{"formula": "ordered K₁.₅Na₀.₅Te₂O₅", "sg": "Pm, monoclinic", "xc": "MACE-MPA-0+D3(BJ) (machine-learned potential)", "mean atomic volume [A^3/atom]": 21}
{"formula": "Ca₃AlN₃", "sg": "P4/mmm, tetragonal", "case": "uniaxially strained by +1% along [001]", "xc": "PET-OMAD-S (machine-learned potential)", "remark": "without LO-TO splitting", "highest Γ-point phonon frequency [1/cm]": 976}